{"formula": "LiAl(SO3)2·10H2O", "sg": "P1", "xc": "r2SCAN+rVV10", "bulk modulus [GPa]": 32}